DFT results

compound	space group	method	remark	result
SrCa₂MnCl₈	P2/m	r2SCAN+U+rVV10	-	electron density-of-states effective mass 2.3 m₀; effective density of states for electrons at room temperature 8.5e+19 per cm³; energy offset of the next same-spin conduction band 0.04 eV; energy distance to the bottom of the conduction band of opposite spin 0.12 eV; effective mass of a hole (m*h) 5.5 m₀; effective hole mass for density of states calculations 6.5 m₀
K₂NaIrO₆	Fm3̄m	r2SCAN+SOC	-	valence-band spin-orbit splitting ΔSO 0.019 eV; spin-splitting energy ΔE (VB) 0.00 meV; valence-band spin-splitting coefficient α 0.00 eV Å; conduction band spin-splitting energy 0.00 meV; conduction band spin splitting parameter αc 0.00 eV Å
BaCaRh4	F-43m	r2SCAN	-	average QTAIM atomic volume of Ba 21.6 Å^3; average QTAIM atomic volume of Ca 12.9 Å^3; average QTAIM atomic volume of Rh 19.8 Å^3
V3NiP4	Pm	r2SCAN	-	stiffness coefficient c11 269 GPa; stiffness coefficient c12 42.3 GPa; stiffness coefficient c13 109 GPa; stiffness coefficient c22 192 GPa; stiffness coefficient c23 76.6 GPa; stiffness coefficient c33 278 GPa
KBa2V2F11	C2/m	r2SCAN+U	-	K 3p orbital occupancy per atom 6.0; K 3p-band center vs. VBM (occupied states) -12.93 eV; Ba 5p orbital occupancy per atom 5.9; Ba 5p-band center vs. VBM (occupied states) -11.88 eV; V 3d orbital occupancy per atom 3.0; V 3d-band center vs. VBM (occupied states) -2.38 eV
K₄P₂S₆·4H₂O	P2₁/c	r2SCAN	-	main component Vzz of the EFG tensor at P -0.57 ×10²¹ V/m²; ηQ(P) 0.77
CaEu(CN₂)Cl₂	Cm	r2SCAN	-	E_form -1.76 eV/atom
LaAcRh4	F-43m	r2SCAN	-	N(EF) 0.41 per eV per atom
ZrNi4Sn	F-43m	HSE06	-	computed band gap Eg 0.00 eV
CaPt₂In₂	P2₁/m	r2SCAN	-	ε2^inter(0.5 eV) 59; ε2^inter(0.75 eV) 45; ε2^inter(1 eV) 35; ε2^inter(1.25 eV) 27; ε2^inter(1.5 eV) 21; ε2^inter(2 eV) 16
Sc12HfAl3	P4/mmm	r2SCAN	metallic, and in good metals electrons carry most of the heat	K/μ 1.56; longitudinal speed of sound 5.69 km/s; vt 3.35 km/s; average sound velocity 3.71 km/s; T_Debye 392 K; minimum lattice thermal conductivity 0.87 W m-1 K-1
Sr₃GeP₄	Pnma	r2SCAN+rVV10	-	elastic shear modulus 29.8 GPa; Young's modulus (Y) 73.9 GPa; Poisson ratio 0.24; density 3.83 g/cc; modulus of hydrostatic compression 47.2 GPa; AU 0.30
FeSn₃(PO₄)₆	R3	r2SCAN+U shifted to the HSE06 gap	-	refractive index extrapolated to infinite wavelength 2.30; electronic contribution to the dielectric constant 5.27; index of refraction n for 589 nm light 0.86; zero-frequency electronic birefringence Δn(0) 0.365; birefringence (λ = 589 nm) 0.891; absorption threshold for vertical transitions at α = 1 μm⁻¹ 1.10 eV
Li2B2S5	Cmcm	r2SCAN	-	elastic shear modulus 9.4 GPa; Young's modulus (Y) 24.5 GPa; Poisson ratio 0.30; density 1.82 g/cc; modulus of hydrostatic compression 19.5 GPa; AU 0.89
K3Bi2ScTe6	C2/m	r2SCAN shifted to the HSE06 gap+SOC	-	589 nm refractive index along an indicatrix axis inclined at 7° to a 3.52; nb(589 nm) 3.68; refractive index at 589 nm nearly normal to the ab plane 3.32
Eu2SnS4	Pbam	r2SCAN	-	Eu spin moment magnitude (with SOC) 6.64 μB